When a freestanding 3 nm thick membrane with (010) surface orientation, made of nickel monosilicide [Pnma] (18 monolayers, 300 K, transport along [100]) is calculated with PBEsol on rescaled r2SCAN geometries (remark: not checked against measurements), the ballistic conductance per unit width for a Fermi level shift of -0.2 eV is 21.0 G₀/nm, the ballistic conductance per unit width for a Fermi level shift of -0.1 eV is 21.3 G₀/nm, the ballistic conductance per unit width for a Fermi level shift of +0.1 eV is 24.0 G₀/nm and the ballistic conductance per unit width for a Fermi level shift of +0.2 eV is 25.0 G₀/nm.
When the gas-phase dissociation SiMeF2 → SiMeF + F is calculated with CCSD(T)//ωB97X-D3(BJ) (remark: not checked against measurements), the bond dissociation energy D_0 is 5.17 eV.
When the reaction C6H11O* + H2O → C6H12O + OH* at a full inhibitor layer of 3-hexyne (bound by hexyne + H* → C6H11*; 2.5 per nm²) on a-HfO<sub>2</sub> (6.7 OH/nm²) (10 Pa gas pressure, 1.19 nm² cell) is calculated with transition-state theory on r2SCAN+rVV10 (remark: this method missed its lab check on layers' densities and losses; one patch of a glass that a learned potential made), the log10 of the first-order rate constant for desorption of the gaseous product in s⁻¹ at 250 °C is 12.6 and the log10 of the probability of reaction per gas-surface collision at 250 °C is -3.0.
When an In atom (bonded to 5 O; 3.79 Å from the defect) at an O vacancy (charge +2; the missing O was bonded to 4 In; nearest metals In at 2.1 Å, In at 2.3 Å, In at 2.7 Å, In at 2.9 Å and In at 3.2 Å) in non-crystalline In–Ga–Zn oxide with [In]:[Ga]:[Zn] = 10:1:1 is calculated with LAK on r2SCAN geometries (remark: such values missed their lab check, which had only other elements; a learned potential made the glass), the ¹¹⁵In nuclear quadrupole coupling constant (C_Q) is 312 MHz.
When the gas-phase reaction Al(tBu)3 → AlH(tBu)2 + Me2C=CH2 is calculated with transition-state theory on PBE0-D3(BJ) (remark: not checked against measurements), the lg(k∞/s⁻¹) at T = 200 °C is -0.1, the lg(k∞/s⁻¹) at T = 300 °C is 2.2 and the lg(k∞/s⁻¹) at T = 400 °C is 3.9.
When the reaction Si2H6(g) + H* → SiH3* + SiH4(g) (exchange with a surface group; the molecule's Si atom gives one of its own H atoms to the leaving group, and takes the surface's) at a surface Si atom on H/Si(001)-(2×1) with one subsurface P atom under the active site (lateral cell area of 2.36 nm²) is calculated with RPBE//r2SCAN+rVV10 (remark: not checked against measurements), the activation barrier relative to the adsorbed state is 1.56 eV, the transition state energy with respect to the isolated reactants is 1.96 eV, the reverse barrier from the adsorbed products is 1.85 eV and the ΔE‡_overall, largest rise from any state to a subsequent one, desorption step included is 1.96 eV.
When an O atom (in a molecule with no bond to the surface; bonded to H and O; accepting an H bond from O) of intact adsorbed H2O2 on (101) face of alpha-cristobalite SiO<sub>2</sub> carrying 4.9 hydroxyls per square nanometre as single silanols (surface coverage 0.61 nm⁻²) is calculated with r2SCAN ΔSCF on r2SCAN+rVV10 geometries (remark: its lab check passed, but had no case like this), the initial-state part of BE(O 1s) − BE(substrate O 1s) is 2.36 eV.
When the initial uptake of (benzene)(1,3-cyclohexadiene)ruthenium after the inhibitor aniline (100 Pa; a full layer wherever it stays) on pristine TiN(100) compared to amorphous Si<sub>3</sub>N<sub>4</sub> bearing NH<sub>2</sub> (4.3 nm⁻²) and NH (4.3 nm⁻²) (partial pressure of the precursor: 10 Pa) is calculated with transition-state theory on r2SCAN+rVV10 (no better than guessing on published processes) (remark: this method missed its lab check on sticking probabilities; first steps on ideal surfaces, not a film's selectivity; one patch of a glass that a learned potential made; the limits are for a further step that takes 1 s or no time; the slab has a lower form; this approach missed its lab check on selectivity; uptake on Si3N4 may be too low; uptake on TiN(100) may be too low), the lower limit of lg(r_TiN(100)/r_Si<sub>3</sub>N<sub>4</sub>) at 150 °C is -49.1, the lower limit of lg(r_TiN(100)/r_Si<sub>3</sub>N<sub>4</sub>) at 250 °C is -39.8, the lower limit of lg(r_TiN(100)/r_Si<sub>3</sub>N<sub>4</sub>) at 350 °C is -33.4, the upper limit of log10 of the uptake rate on TiN(100) over that on Si<sub>3</sub>N<sub>4</sub> at 150 °C is -44.5, the upper limit of log10 of the uptake rate on TiN(100) over that on Si<sub>3</sub>N<sub>4</sub> at 250 °C is -33.2 and the upper limit of log10 of the uptake rate on TiN(100) over that on Si<sub>3</sub>N<sub>4</sub> at 350 °C is -25.8.